Q: What does DFT-PBEsol give for TaSbO5 (space group #107)?
A: The electron band mass is 0.93 m0.

Q: What does DFT-PBEsol give for ordered Mg0.5Zn0.5Se (space group #156) (remark: without LO-TO splitting)?
A: The highest phonon wavenumber at q = 0 (without LO–TO splitting) is 328 cm⁻¹.